Simulation summary

* Ba3HfTi2O9 (P-3m1): DFT (PBEsol) (remark: doubtful) reciprocal of the direction-averaged inverse hole effective mass 1.170 mₑ
* monoclinic CsH2PO4 (P21/m), +1.5% biaxial strain in the (001) plane: LAK calculated E_g 5.31 eV